DFT results

Nb2HfCN2 (I4/mmm) was studied in LDA, where its density of states within about 0.2 eV of the Fermi energy equals 0.391 states/eV per atom.

Within PBEsol, AgAu3 (P-3m1) is found to have an ab-plane electron-phonon resistivity at 300 K of 2.489 micro-ohm cm, a ρc (phonon-limited, 300 K) of 3.601 micro-ohm cm, an electron-phonon mass enhancement parameter λ of 0.175 and an electronic MFP λe (T = 300 K) of 33.37 nm.